Compound; Space group; Case; Theory; Result
monoclinic PtSn2S3Se3; #8; 1 GPa; r2SCAN+rVV10; "longest distance from Pt to its first shell of neighbours 2.518 Å; change in volume -3.263 %"
MoPt; Pmma; -; r2SCAN meta-GGA; longest distance from Pt to its first shell of neighbours 2.832 Å
MgScPt; Cmcm; -3% biaxial strain in the (001) plane; r2SCAN meta-GGA; "longest distance from Pt to its first shell of neighbours 2.992 Å; strain normal to the (001) plane 3.437 %"
orthorhombic Pt5Rh; #65; -; r2SCAN meta-GGA; longest distance from Pt to its first shell of neighbours 2.799 Å